DFT results

With r²SCAN+rVV10, we obtain for the band of the antisymmetric C-H stretch of CH2 bonded to two C (2 modes per cell) at the reacting site after the step O-H* + SiMe3(NC4H8) → O-SiMe2(NC4H8)* + CH4 on alpha-cristobalite SiO2 (101) surface carrying 4.9 × 10¹⁴ single silanols/cm² (cell area 1.6 nm²) (remark: such values missed their lab check in r2SCAN+rVV10; the product may have lower forms) an intensity-weighted band center in the harmonic approximation of 3107 1/cm, an anharmonic wavenumber ν̃_anh (Morse approximation) of 2976 1/cm and a harmonic vibrational frequency upon H-to-D isotopic substitution of 2301 1/cm.